First-principles data

| Compound | System | Functional | Remark | Bader charge on Si at the site of attack [e] | Leaving O Bader charge [e] | Bader charge of the oxygen from the molecule [e] | Bader charge on the transferred H atom [e] |
|---|---|---|---|---|---|---|---|
| Zn2SiO4 (amorphous) | reaction Si-O + H2O → Si-OH + H-O of one molecule with one Si-O bond, at one 1.62 Å bond picked for a low transition state, with the attacked Si bonded to 4 O, and the leaving O to 1 Si and 2 Zn at angles of 95° and 142° to the bond, with the molecule beside it, before it reacts | r²SCAN+rVV10 | a learned potential made the glass; other bonds change too | 3.22 | -1.49 | -1.30 | 0.65 |